Simulation summary

| crystal | case | theory | remark | nuclear quadrupole coupling constant C_Q of ⁷¹Ga [MHz] |
|---|---|---|---|---|
| low-density non-crystalline InGaZnO4 (mass density 5.53 g/cm³) | Ga atom (bonded to 4 O at 1.77 to 1.93 Å), defect-free, quenched sample 4 | LAK on r2SCAN geometries | such values missed their lab check; a learned potential made the glass | -26.0 |